Computed values

Task: estimate the r2SCAN+U+rVV10 result for TlVAsI6 (P312).
Answer: V–I nearest-neighbor distance 2.85 Å, As–I nearest-neighbor distance 2.87 Å and Tl–I nearest-neighbor distance 3.40 Å

Task: estimate the DFT (r2SCAN) result for Sc2TiNbGe2 (P-4m2, #115).
Answer: Nb–Ge nearest-neighbor distance 2.76 Å, Ti–Ge nearest-neighbor distance 2.76 Å and Sc–Ge nearest-neighbor distance 2.83 Å